First-principles data

Within r2SCAN, AlVMoO7 (P-1) is found to have a net spin moment of 0.0 μB per atom.
Within r2SCAN, orthorhombic Pt₂SbTe (Pmmn, no. 59) is found to have a net spin moment of 0.0 μB per atom.
cubic CsFeO₂ (P2₁3, no. 198) was studied in PBEsol, where its net spin moment equals 0.0 μB per atom.
Fe4Ga (I4/m) was studied in r2SCAN, where its net spin moment equals 2.1 μB per atom.
Within r2SCAN+rVV10, alpha-ZnC₂O₄·2H₂O is found to have a net spin moment of 0.0 μB per atom.
Within r2SCAN+rVV10, rhombohedral Y₃ThN₄ (R3̄m, no. 166) is found to have a net spin moment of 0.0 μB per atom.
Within r2SCAN, NaAlO2 (Pna21) is found to have a net spin moment of 0.0 μB per atom.
orthorhombic CsBa₄O₄ (Cmcm, no. 63) was studied in r2SCAN+rVV10, where its net spin moment equals 0.0 μB per atom.
Within HSE06, triclinic LiCa₇La₁₆Sn₈O₄₈ (P1̄, no. 2) is found to have a net spin moment of 0.0 μB per atom.
Within HSE06, trigonal YCu₂ScSe₄ (P3m1, no. 156) is found to have a net spin moment of 0.0 μB per atom.
monoclinic TlAl₃(BO₃)₄ (C2/c, no. 15) was studied in r2SCAN+rVV10, where its net spin moment equals 0.0 μB per atom.
Within r2SCAN, tetragonal PbMg₃₁Zn₈O₄₀ (I4/m, no. 87) is found to have a net spin moment of 0.0 μB per atom.
Within r2SCAN, Cu27Se16 (P2) is found to have a net spin moment of 0.0 μB per atom.
Within r2SCAN, tetragonal Lu₂Ti₂O₅Se₂ (I4/mmm, no. 139) is found to have a net spin moment of 0.0 μB per atom.
tetragonal PbZr₃₁O₆₄ (P4̄2m, no. 111) was studied in r2SCAN, where its net spin moment equals 0.0 μB per atom.
Within r2SCAN, rhombohedral CeThN₂ (R3̄m, no. 166) (remark: the magnetic order is undecided) is found to have a net spin moment of 0.2 μB per atom.